Calculated properties

MACE-MPA-0 (machine-learned potential) run on orthorhombic TiV3Rh2Pt2 (Fmmm) finished: heat of formation = -0.6 eV atom⁻¹
MACE-MPA-0 (machine-learned potential) run on orthorhombic RuRh5 (Cmmm) finished: heat of formation = 0.0 eV atom⁻¹
DFT (LDA) run on tetragonal BiAlO2S (P4mm) (remark: without LO-TO splitting) finished: top zone-centre optical mode = 583 cm-1
PET-OMat-S (machine-learned potential) run on TiAl3-type TaNi3 (remark: without LO-TO splitting) finished: top zone-centre optical mode = 243 cm-1
DFT-PBEsol run on KTlSeS (Ima2), +2.25% uniaxial strain along [010], other dimensions held (remark: doubtful) finished: one-third of the trace of the high-frequency dielectric tensor = 6.802, long-wavelength index of refraction (isotropic average) = 2.608
DFT-r2SCAN run on CdHg3S4 (I-42m) (remark: without LO-TO splitting) finished: top zone-centre optical mode = 278 cm-1
rVV10 run on Zr3InN (Pm-3m) (remark: without LO-TO splitting) finished: top zone-centre optical mode = 481 cm-1
SevenNet-l3i5 (machine-learned potential) run on scheelite-type BiAsO4 finished: min. optical phonon freq. at Γ (imag. as negative) = 72.32 cm-1